Q: What does DD-PBE0 on HSE06 geometries give for a carbon–hydrogen defect pair (C(Si)–H(i)) in 4H-SiC (4H polytype, charge 0, spin 1/2, on the hexagonal site of Si, about Cs symmetry, nucleus: C with 3 C at 1.57 Å and 1 H at 1.65 Å, part of the defect and with the most spin)?
A: The ¹³C Fermi contact term a is 89.3 MHz, the ¹³C anisotropic hyperfine parameter b (A∥ = a + 2b) is 59.1 MHz and the N↑ − N↓ in the atom's Voronoi cell is 0.499 electrons.